Crystal, Space group, Theory, Result
LiBaSb, P4/nmm, DFT-r2SCAN, crystal density 4.72 g/cm^3; energy relative to competing phases -62 meV per atom; atomisation energy per atom 3.20 eV per atom
SrNi3, R-3m, DFT-r2SCAN, crystal density 7.11 g/cm^3; energy relative to competing phases 77 meV per atom; atomisation energy per atom 3.89 eV per atom; electronic DOS g(EF) 0.74 per eV per atom
MnMo2S4, C2/m, r2SCAN+rVV10, crystal density 5.28 g/cm^3; energy relative to competing phases 24 meV per atom; atomisation energy per atom 4.88 eV per atom
ScHf3O, Pm-3m, DFT-r2SCAN, crystal density 10.79 g/cm^3; energy relative to competing phases 239 meV per atom; atomisation energy per atom 6.24 eV per atom; electronic DOS g(EF) 1.06 per eV per atom